{"formula": "antiperovskite Fe3AlC", "xc": "r2SCAN", "net moment [μB per atom]": 1.16}